thermal ALD of Mo on Mo(110) using Mo(acac)3 and Al(CH$_3$)$_3$ (doses: 10 Pa for 2 s then 100 Pa for 10 s, with 5 s purges, acac: acetylacetonate) was studied in a mean-field microkinetic model on RPBE//rev-vdW-DF2 (worse than guessing on published processes) (remark: this model missed its lab check; the precursor already loosens a ligand as it lands; the model has no sink for the precursor's carbon, so any that stays limits growth; no growth of Mo, with solid C favoured; that may be false, as this functional puts deposition too far uphill), where its net areal density of Mo atoms added per cycle at 100 °C equals 0.00 atoms/nm² and its net areal density of Mo atoms added per cycle at 200 °C equals 0.00 atoms/nm².